1. IrCoGe (P6_3/mmc), pressure: 12 GPa: GGA-PBEsol unit-cell parameter a 3.983 Å, lattice constant c 5.286 Å, volumetric mass density 14.81 g cm⁻³, average nearest-neighbor distance ⟨dNN⟩ 2.414 Å, shortest Co–neighbor distance in the first coordination shell 2.300 Å, first-shell Co bond distance (max.) 2.300 Å